First-principles data

Compound & Space group & Case & Theory & Remark & Result \\
\hline
amorphous In-Ga oxide (In:Ga = 1:2) & - & metal atom (of those within 4 Å) whose 1s level changes most at an O vacancy (charge +2) & LAK ΔSCF on r2SCAN geometries & not checked against measurements; a learned potential made the glass; some sites include a lasting rearrangement of the glass & 1-standard-deviation spread of the Ga 2p XPS chemical shift over the 21 sites at which that atom is gallium 0.38 eV; 1-standard-deviation spread of the In 3d XPS chemical shift over the 16 sites at which that atom is indium 0.30 eV \\
4H-SiC & P6$_3$mc, #186 & Mg replacing Si adjacent to Be replacing Si, hexagonal–hexagonal Si site pair, spin magnetic moment 2 μB at charge 0 and 1 μB at charge -1, in a higher-lying local minimum at charge -1 & HISS & the spin is unsure; such values missed their lab check & E$_{em}$^vert (e⁻ capture, initial q = 0) 2.31 eV; vertical absorption energy for exciting an electron from the defect at charge -1 to the conduction band 3.15 eV; vertical luminescence energy for valence-band hole capture, initial defect charge -1 0.53 eV; vertical valence-band-to-defect transition energy, initial charge 0 1.37 eV \\
periodic bulk crystal of Al$_2$O$_3$ & R-3c & etch reaction 1/2 Al2O3(s) + 3 HCl(g) + CH3CN(g) → AlCl3(CH3CN)(g) + 1.5 H2O(g) & ωB97M-V//r2SCAN+rVV10 & only r2SCAN+rVV10 has a lab check's verdict & overall reaction energy per removed atom 0.36 eV \\
gaseous SiCl3(NHtBu) & - & name: (tert-butylamino)trichlorosilane & G0W0@ωB97X-D3(BJ)//ωB97X-D3(BJ) & - & vertical ionization energy from occupied level 1 (counted from the HOMO, degenerate levels as one) 9.8 eV; vertical ionization energy from occupied level 2 (counted from the HOMO, degenerate levels as one) 11.6 eV; vertical ionization energy from occupied level 3 (counted from the HOMO, degenerate levels as one) 11.8 eV; vertical ionization energy from occupied level 4 (counted from the HOMO, degenerate levels as one) 12.0 eV; vertical ionization energy from occupied level 5 (counted from the HOMO, degenerate levels as one) 12.1 eV; vertical ionization energy from occupied level 6 (counted from the HOMO, degenerate levels as one) 12.6 eV \\
OH-terminated amorphous InGaZnO$_4$ (6.9 OH nm⁻²) & - & gain peak (mostly the O-H stretch of hydrogen-bonded OH bonded to Ga) in the infrared difference spectrum (after less before, reacting groups only, field normal to the surface, 20 cm-1 line width) of the step O-H* + Si(OEt)4 → O-Si(OEt)3* + EtOH, computational cell 1.2 nm² in area & r2SCAN+rVV10 & such values missed their lab check in r2SCAN+rVV10; one small patch, and a learned potential made the glass; the product may have lower forms & harmonic frequency ω 3636 cm^-1 \\
bare monoclinic HfO2(-111) & - & F atom (in F3S; bonded to S, and to Hf of the surface; F-S 1.82 Å, F-surface Hf 2.25 Å) of reacted SF4 (split into F3S (on Hf and O) and F (on Hf)), coverage 0.76 per nm² & r2SCAN ΔSCF on r2SCAN+rVV10 geometries & not checked against measurements; other products may be lower & F 1s core-electron binding-energy shift relative to molecular SF$_4$ in the gas phase, F bound to S, mean over 4 atoms -2.80 eV; ΔBE_i(F 1s) vs. gas-phase SF$_4$ (F bonded to S), mean over 4 such atoms -0.61 eV; screening-induced part of the F 1s core-level shift relative to the average of 4 F atoms bonded to S in free SF$_4$ molecules -2.19 eV \\
a shorted capacitor of tetragonal (P4mm) PbZr0.5Ti0.5O3 (001) between Ir-ended IrAl(001) electrodes & - & 16 cation planes thick, ending in (Zr,Ti)O2 below and PbO above, ordered alloy, CsCl-type IrAl strained to fit the film, abrupt single-domain model, polarized away from the top interface & PBEsol on r2SCAN+rVV10 geometries & the same calculation in HSE06 missed its lab check; the electrode is strained by up to 5.7%; carriers spilled into the film in r2SCAN+rVV10, so barriers and fields reflect a pinned band edge, not the interface & electron barrier height for polarization directed away from the interface 1.14 eV; E$_C$ − E$_F$ at the interface that the polarisation points towards -0.25 eV; hole Schottky barrier height with polarization pointing away from the interface 1.28 eV; hole Schottky barrier height with polarization pointing toward the interface 2.66 eV \\
gas-phase ligand exchange AlHF$_2$ + AlH$_3$ → AlH$_2$F + AlH$_2$F & - & - & collision-limit rate theory on CCSD(T)//ωB97X-D3(BJ) & not checked against measurements; no saddle was found, and the real rate may be far lower; the pair may be trapped as a complex & log10 k$_∞$ at 100 °C (upper limit, k$_∞$ in cm³ molecule⁻¹ s⁻¹) -9.4; log10 k$_∞$ at 200 °C (upper limit, k$_∞$ in cm³ molecule⁻¹ s⁻¹) -9.4; log10 k$_∞$ at 300 °C (upper limit, k$_∞$ in cm³ molecule⁻¹ s⁻¹) -9.4; log10 k$_∞$ at 400 °C (upper limit, k$_∞$ in cm³ molecule⁻¹ s⁻¹) -9.3 \\
reactant complex of the gas-phase protolysis TaH3Cp2 + HBr → TaH3CpBr + CpH & - & singlet state & ωB97X-D3(BJ) & - & tantalum–carbon distance for the bond that the reaction cleaves 2.38 Å; Mayer bond order of the reaction's scissile Ta–C bond 2.06; hydrogen–bromine distance for the bond that the reaction cleaves 1.48 Å; Mayer bond order of the reaction's scissile H–Br bond 0.81; distance between the Ta and Br atoms that become bonded in the reaction 4.11 Å; Ta-Br Mayer bond order (bond formed by the reaction) 0.08 \\
reaction Cu(P(CH3)3)Cp(g) + 5/18 Al(C2H5)3(g) → Cu(s) + 5/18 Al(C2H5)2Cp(g) + 5/6 CpH(g) + P(CH3)3(g) & - & - & CCSD(T) with measured sublimation enthalpies & - & enthalpy of reaction at 298 K 0.39 eV \\
Ga$_2$O$_3$ in the amorphous phase & - & O atom (bonded to 3 Ga; 3.96 Å from the defect) at an O vacancy holding one H (charge +1; as H on metal; the missing O was bonded to 3 Ga; nearest metals Ga at 2.0 Å, Ga at 2.0 Å, Ga at 2.2 Å, Ga at 3.1 Å and Ga at 3.3 Å) & LAK on r2SCAN geometries & such values missed their lab check; a learned potential made the glass & NQCC C_Q for ¹⁷O 5.35 MHz \\
slab model of the monoclinic HfO$_2$ (111) surface (P21/c, free-standing, 6 cation layers) & - & no adsorbates, 1 Si_Hf per 49 Å² supercell, dopants in the second cation plane & r2SCAN on r2SCAN+rVV10 geometries & not checked against measurements & solution energy with α-cristobalite consumed and monoclinic HfO$_2$ released 1.629 eV per Si; change in vacuum-level offset upon doping (face nearer the dopants minus far face) -0.03 eV \\
ScBr$_2$* → ScBr* + Br* on the Sc/Si-terminated ScSi(010) surface (lattice constants c < a < b) & - & - & rev-vdW-DF2 & this method missed its lab check & activation energy (E$_a$) relative to the adsorbed reactant state 1.13 eV \\
Ru$_2$Al$_3$ & I4/mmm, #139 & diffusion of interstitial P, highest-D direction, (001) in-plane & r2SCAN+rVV10 + harmonic transition-state theory on rescaled r2SCAN geometries and vibrations & not checked against measurements; most of the impurity would be trapped at vacancies, so a measured diffusivity would be lower & log₁₀[D(100 °C)/(m² s⁻¹)] -23.0; log₁₀[D(400 °C)/(m² s⁻¹)] -15.6; log₁₀[D(800 °C)/(m² s⁻¹)] -12.1; Arrhenius activation energy E$_a$ of diffusion at 400 °C 1.23 eV; base-10 logarithm of the Arrhenius prefactor for diffusion in m²/s at 400 °C -6.3 \\
the aqueous reaction CH3C(O)OOH + GeF(OH)(SiH3)2 → CH3COOH + GeF(OH)(SiH3)(OSiH3) & - & undissociated molecules at 1 mol/L in pure water, no explicit solvent & r2SCAN-D4/SMD//B3LYP-D4 & checked against only a few measurements & reaction free energy at 25 °C -440.7 kJ/mol \\
the reaction SiH3CH3* → SiH2CH3* + H* on Si-terminated tetragonal MoSi2(112) precovered with 16.9 F per nm² & - & 1.24 nm² cell & r2SCAN+rVV10//rev-vdW-DF2 & not checked against measurements; the surface itself rearranges; the layer rearranges into a higher form than its reference, and a lower one may exist; an adsorbed state may be short-lived; the layer has a lower arrangement that the search missed; may include a further rebuilding of the surface & energy change of the surface reaction, each species adsorbed on its own 0.35 eV \\
a-In-Ga-O (cation ratio In:Ga = 1:5) & - & O atom (neighbours Ga at 1.85 Å (which has 4 O), Ga at 1.91 Å (4 O), Ga at 1.96 Å (4 O); 2.23 Å from the defect) at an O vacancy (charge +2; the missing O was bonded to 3 Ga; nearest metals Ga at 1.8 Å, Ga at 2.3 Å, Ga at 2.4 Å, Ga at 2.5 Å and In at 3.5 Å) & r2SCAN ΔSCF & not checked against measurements; a learned potential made the glass; without the cell's charged background, about 0.2 eV higher per unit of positive charge & O 1s core-level binding energy shift relative to the O average in the defect-free film 1.15 eV \\
SiH$_3$OC(CH$_3$)(CHC(CH$_3$)(O))(ads) → SiH$_2$OC(CH$_3$)(CHC(CH$_3$)(O))(ads) + H(ads) on Ir(100) & - & - & optB88-vdW//rev-vdW-DF2 & the same calculation in rev-vdW-DF2 missed its lab check; it probably has a faster way to split; the saddle is mainly another motion than the bond's breaking & E$_a$,app (from the gas-phase reactant) -1.94 eV \\
a-In–Ga–Zn–O with cation ratio In:Ga:Zn = 4:1:1 & - & 12 Zn atoms, pristine structure from quench run 5 & DFT (r2SCAN) & such values missed their lab check; a learned potential made the glass & absolute zinc-67 quadrupolar coupling C_Q averaged over all zinc atoms 17.1 MHz; mean absolute value of C_Q (e²qQ/h) for ⁶⁷Zn in the 6 ZnO4 polyhedra 19.1 MHz; mean absolute value of C_Q (e²qQ/h) for ⁶⁷Zn in the 6 ZnO5 polyhedra 15.2 MHz \\
bilayer of a-Al$_2$O$_3$ on top of a-InGaZnO$_4$ & - & O atom (bonded to 2 Al at 1.72 Å with an angle of 133°; 2.8 Å from the defect's centre; 2.1 Å into the amorphous Al2O3 from the interface) at an O vacancy with added N (charge -1; 1.8 Å into the amorphous Al2O3 from the interface) in a stack & PBEsol ΔSCF on HSE06 geometries & atoms' shifts narrowly missed their lab check; one small model of the interface & ΔBE(O 1s) vs. the interior mean of defect-free amorphous Al$_2$O$_3$ -1.57 eV; initial-state part of ΔE$_B$(O 1s) w.r.t. the mean E$_B$ of interior sites in amorphous Al$_2$O$_3$ with the defect absent -1.30 eV; screening contribution to the O 1s binding-energy shift with respect to the average inside the a-Al$_2$O$_3$ without the defect -0.27 eV \\
α-cristobalite SiO2(101) with 4.9 single silanols per nm² & - & N atom (in C6H17N3Zr; bonded to 2 C and Zr; N-C 1.44 to 1.45 Å, N-Zr 2.04 Å; one of 2 alike) of the adsorbed product of the step O-Zr(NMe2)3* + H → O-Zr(NMe2)2(NMeCH2)* + H2 (earlier: Zr(NMe2)4 binds at O-H and loses NMe2 as HNMe2), coverage 0.61 per nm² & PBEsol ΔSCF on r2SCAN+rVV10 geometries & not checked against measurements; the product may have lower forms & ΔE$_b$(N 1s) vs. gas-phase Zr[N(CH3)2]4 (N bonded to 2 C and Zr) 0.27 eV \\
a-In–Ga–Zn–O with cation ratio In:Ga:Zn = 1:2:1 & - & Zn atom (neighbours O at 1.93, 1.93 and 2.08 Å; nearest metal Ga at 2.81 Å; 2.14 Å from the defect) at an O vacancy with one H 2.0 Å away (charge 0; as H on metal; the missing O was bonded to 2 Ga and 1 Zn; the metals nearest to the vacant site are Ga at 1.6 Å, Zn at 2.1 Å, Ga at 2.3 Å, Ga at 3.1 Å and Zn at 3.1 Å) & HSE06 on r2SCAN geometries & a learned potential made the glass; this form is never the stable one in HSE06 & s contribution to the local spin moment in the PAW sphere 0.052 electrons; p-orbital spin population in the atom's PAW sphere 0.053 electrons; on-site d spin population (PAW sphere) 0.010 electrons \\
amorphous In-Ga oxide (In:Ga = 1:1) & - & Ga atom (bonded to 5 O; to 4 O without the defect; 3.79 Å from the defect) at an O vacancy with one H 3.3 Å away (charge -1; as H on metal; the missing O was bonded to 1 In and 2 Ga; the metals nearest to the vacant site are In at 1.5 Å, Ga at 1.7 Å, Ga at 2.7 Å, Ga at 3.5 Å and In at 3.7 Å) & LAK on r2SCAN geometries & such values missed their lab check; a learned potential made the glass; metals trap two of the electrons, and in HSE06 such forms are almost never as stable as charge +1 & ⁷¹Ga C_Q -10.0 MHz \\
loss of one H atom from adsorbed CH$_2$CHCCH to the surface, forming CHCHCCH* and H*, on Al-terminated NiAl(100) & - & - & r2SCAN+rVV10//rev-vdW-DF2 & the same calculation in rev-vdW-DF2 missed its lab check & activation energy (E$_a$) relative to the adsorbed reactant state 1.28 eV; E$_a$,app (from the gas-phase reactant) -2.80 eV \\